First-principles data

Calculations on an In atom (bonded to 4 O; to 5 O without the defect; 2.29 Å from the defect) at an O vacancy (charge +2; the missing O was bonded to 3 In; nearest metals In at 2.2 Å, In at 2.3 Å, In at 2.4 Å, Zn at 2.8 Å and Ga at 3.4 Å) in amorphous InGaZnO4 (cooled at 3 K/ps) with r²SCAN (remark: not checked against measurements; a learned potential made the glass; includes a lasting rearrangement of the glass; without the cell's charged background, about 0.2 eV higher per unit of positive charge; with the core hole its sign may differ) yield an initial-state ΔBE(In 1s) vs. the In mean in the defect-free film of 0.90 eV and a ΔEB(In 1s, initial state) with respect to the same site in the defect-free cell of 0.63 eV.